Within GGA-PBEsol, Sc diffusion in bulk fcc Rh (remark: the same calculation in r2SCAN missed its lab check) is found to have an Ea (diffusion, incl. any defect formation) of 3.85 eV. boundary diffusion of C along the Σ5 (001) TGB in face-centered cubic Cu was studied in RPBE (remark: the same calculation in r2SCAN missed its lab check; may depend on the cell's width), where its Ea along [-130], with any defect formation energy included equals 0.60 eV, its activation energy in the easiest direction minus the bulk value equals -0.46 eV and its lowest grain-boundary diffusion activation energy relative to bulk, including the segregation energy equals -1.06 eV. Within GGA-PBEsol, Si diffusion along the Σ9 (114)[1-10] symmetric tilt grain boundary in bcc Mo (remark: the same calculation in r2SCAN missed its lab check) is found to have an Ea along [1-10], with any defect formation energy included of 2.14 eV and an Ea along [22-1], with any defect formation energy included of 3.85 eV. Within GGA-PBEsol, In diffusion along the Σ7 (21-30)[0001] symmetric tilt grain boundary in hcp Ru (remark: the same calculation in r2SCAN missed its lab check; may depend on the cell's width) is found to have an Ea along [4-510], with any defect formation energy included of 4.78 eV, an activation energy in the easiest direction minus the bulk value of -1.31 eV and a lowest grain-boundary diffusion activation energy relative to bulk, including the segregation energy of -3.16 eV. Co migration along the Σ5 (210)[001] symmetric tilt grain boundary in fcc Ir was studied in RPBE (remark: the same calculation in r2SCAN missed its lab check), where its Ea along [001], with any defect formation energy included equals 2.25 eV, its Ea along [1-20], with any defect formation energy included equals 2.77 eV, its activation energy in the easiest direction minus the bulk value equals -1.56 eV and its lowest grain-boundary diffusion activation energy relative to bulk, including the segregation energy equals -1.72 eV.